DFT results

Task: estimate the LDA on r2SCAN+rVV10 geometries result for a free-standing (011) film of 8 cation layers cut from polar orthorhombic (Pca21) Hf0.5Zr0.5O2 (polar axis c, Hf and Zr in alternate planes, with 2 H2O taken up on each face per 37 Å² cell) (remark: not checked against measurements).
Answer: energy of the crystal that it was cut from relative to the bulk monoclinic (P21/c) phase 43.3 meV per cation

Task: estimate the one-shot HSE06 on r2SCAN+rVV10 orbitals and geometries result for an unsupported 8-cation-layer ZrO2 (112) slab cleaved from the tetragonal P42/nmc phase (planes indexed using lattice constants 3.6, 3.6, 5.2 Å, after adsorption of 1 HF on each face of the 37 Å² cell) (remark: not checked against measurements).
Answer: energy of the crystal that it was cut from relative to the bulk monoclinic (P21/c) phase 96.6 meV per cation

Q: What does r2SCAN on r2SCAN+rVV10 geometries give for an unsupported (011) thin film of polar orthorhombic HfO2 (space group Pmn21) with a thickness of 3 metal-atom layers (bare slab, face polarity assigned from the unrelaxed cut, indices in the 3.4 × 5.1 × 3.8 Å basis) (remark: not checked against measurements)?
A: The energy of the crystal that it was cut from relative to the bulk monoclinic (P21/c) phase is 125.0 meV per cation.